First-principles data

DFT-HSE06 predicts that TiPdIn in P6$_3$/mmc, hexagonal has a theoretical band gap of 0.00 eV.
DFT-r2SCAN predicts that an arsenic-for-oxygen substitution (site 4 of 4) in La$_3$InO$_6$ in Cmc2$_1$, orthorhombic (on 1 of 24 sublattice sites) has a net spin moment of the cell of 1 μB and a largest spin moment on one atom of 0.456 μB.
DFT-r2SCAN gives an indium-for-gallium substitution in ZnGa$_2$SiAs$_4$ in I-42m, tetragonal (on 1 of 10 sublattice sites) a substitution energy of 0.30 eV.
MACE-MPA-0 (machine-learned potential) predicts that BaSrPd$_2$Te$_2$ in Pc, monoclinic has a formation energy of -1.18 eV per atom.
DFT-r2SCAN predicts that Al substituting for Si (site 2 of 4) in TaW4Ge2Si8 in I4/mmm (6.25% Al) has a lattice constant a of 3.240 Å, a lattice constant c of 39.99 Å, a mean distance from the doped site to its 10 nearest neighbours of 2.645 Å and a change in volume per atom of 0.510 %.
DFT (LDA) gives Nb$_4$SeS in Imma, orthorhombic a density of states within about 0.4 eV of the Fermi level of 0.622 states/eV per atom.
DFT-PBEsol gives the Ni$_3$AuSn$_6$(11-20) surface in R-3m, rhombohedral (8.5 Å thick film) a work function of 4.54 eV.
MACE-MPA-0 (machine-learned potential) gives Au$_2$SiO$_3$ in Cc, monoclinic a volume of 15.0 Å³ per atom.